First-principles data

When an O atom (neighbours Ga at 1.87 Å (which has 5 O), Ga at 1.89 Å (5 O), In at 2.07 Å (5 O); 3.64 Å from the defect) at an O vacancy (charge +2; the missing O was bonded to 3 In; nearest metals In at 1.9 Å, In at 2.3 Å, In at 2.4 Å, In at 3.1 Å and Ga at 3.2 Å) in amorphous InGaO_x (In/Ga = 1/1) (1 eV broadening applied, energy calibrant: measured ZnO peak) is calculated with LAK with a full core hole on r2SCAN geometries (remark: not checked against measurements; a learned potential made the glass), the peak cross-section of the O K-edge absorption (1st of 2 peaks) is 0.93 Mb and the peak cross-section of the O K-edge absorption (2nd of 2 peaks) is 0.64 Mb.